r2SCAN gives an O atom (bonded to 2 In, 1 Ga and 1 Zn; 3.00 Å from the defect) at interstitial H (charge +1; as a hydroxyl; nearest metals In at 2.6 Å, Zn at 2.7 Å, In at 2.7 Å, In at 2.7 Å and In at 2.8 Å) in amorphous InGaZnO_x (In/Ga/Zn molar ratio 2/1/2) (remark: such values missed their lab check; a learned potential made the glass) a quadrupole coupling C_Q of ¹⁷O of -1.68 MHz and a field-gradient asymmetry η of 0.51.